DFT results

[WO₃(C₂H₄NO₂)(OH)]2- (solvent: water), distorted octahedral, singlet, ligand bound by 1 amine N and 1 carboxyl O; ligand, in any protonation state: glycinate
functional: B3LYP-D4/C-PCM with no outer waters
W–O(carboxyl) bond length: 2.256 Å
tungsten–amine nitrogen bond length: 2.388 Å
shortest bond length from W to oxo: 1.776 Å
longest bond length from W to oxo: 1.795 Å
d(W–OH): 2.075 Å